Simulation summary

Crystal	Space group	Functional	Result
monoclinic TaNbC2	C2/m	PBE	ΔE_f -0.64 eV/atom
rhombohedral Cd5Zn2SSe6	R3m	MACE-MPA-0 (machine-learned potential)	C44 12.91 GPa; ν_H 0.347; polycrystalline longitudinal sound velocity 3.556 km s⁻¹; transverse acoustic velocity v_T in polycrystalline form 1.722 km s⁻¹; Debye temperature from elastic wave velocities 190.4 K